Crystal  Space group  System  Method  Smallest eigenvalue of the on-site force-constant matrix of Cr [eV/Å²]  on-site force constant of Cr along the intermediate principal axis [eV/Å²]  Maximum principal value of the onsite force-constant tensor Φ$_{ii}$ of the chromium atom [eV/Å²]
α-alumina  No. 167  Cr substituting for Al, charge -1, 4 unpaired electrons  r2SCAN  15.1  19.6  22.2